Calculated properties

formula	space group	system	functional	remark	E_f [eV/atom]	lab value
SrNiGa2	#63	-	r2SCAN	-	-0.46	-
Co3CuNi4	#123	-	MACE-MPA-0 (machine-learned potential)	-	0.00	-
LaAgPb2Al	#119	-	PBEsol+D3	-	-0.24	-
Cu2ZnPbS2Se2	#42	-	HSE06	-	-0.44	-
Nb2CSb MAX phase	-	-	PBEsol	-	-0.50	-
NaLiMnS2	Cm	-	PET-OMat-S (machine-learned potential)	-	-1.01	-
Hg6S4SeTe	#156	-	PET-OMat-S (machine-learned potential)	-	-0.12	-
ordered Sn0.5Ge0.5Se0.5Te1.5	#36	-	LDA	doubtful: it includes the strain energy of another functional's geometry	-0.09	-
Ba4HgPb2	#166	-	r2SCAN	-	-0.73	-
BaAu3Ga	#107	-	r2SCAN	-	-0.63	-
ZrAuSn	#62	-	PET-OMAD-S (machine-learned potential)	-	-0.53	-
Si2CAs4	#41	-	PET-OMat-S (machine-learned potential)	-	0.49	-
La2Au6Al	#164	-	PBEsol	-	-0.67	-
zinc metagermanate (ZnGeO3)	#63	-	MACE-MPA-0 (machine-learned potential)	-	-1.54	-
InTa3Bi5	#191	-	PET-OMat-S (machine-learned potential)	-	0.21	-
Co3AgCu4	#8	-	SOGGA	doubtful: it includes the strain energy of another functional's geometry	0.24	-
delta-tungstic oxide	-	-	r2SCAN	doubtful: it includes the strain energy of another functional's geometry	-2.31	formation enthalpy = -843 kJ/mol, or -2.18 eV/atom (triclinic)
Mn2Ag	#139	-	PBEsol	not the ground state	0.43	-
Ga4Al4N5As3	P3m1	-	PBEsol	-	-0.50	-
ordered Mg0.25Hg0.25Zn0.5Te	#38	-	r2SCAN	-	-0.58	-
Ta2Cr3Ni	#166	-	PET-OMat-S (machine-learned potential)	-	-0.12	-
Ta2MnPd9	I4/mmm	I4/mmm order with 56% unlike pairs	HSE06	doubtful: it includes the strain energy of another functional's geometry	-0.62	-
MgNi2O3	#71	-	r2SCAN	-	-1.78	-
HfTi2Te6	#162	ordering with P-31m symmetry, 33% of pairs unlike	r2SCAN+D3(BJ)	-	-0.88	-